DFT results

- BaTiN2 (P4/nmm), (001) slab: r2SCAN molecular H2 adsorption energy (DFT, r2SCAN) -0.09 eV
- MoRe16OsAs42 (Cm), (100) slab: r2SCAN molecular H2 adsorption energy (DFT, r2SCAN) -0.58 eV
- Y6Mg6N4Se7Br2F2 (C2/m), (20-3) slab: r2SCAN molecular H2 adsorption energy (DFT, r2SCAN) -0.15 eV
- Ba13W10O39 (R-3m), (0001) slab: r2SCAN molecular H2 adsorption energy (DFT, r2SCAN) -0.07 eV